First-principles data

Calculations on the polar o-phase of HfO2 (space group Pca2_1) doped with Mo at 12.5% of cation sites and charge-balanced by vacancies on 6.25% of cation sites (zero pressure, one Hf26Mo4O64 SQS) with r2SCAN (remark: not checked against measurements) yield a computed electronic band gap (counting any defect levels) of 2.5 eV.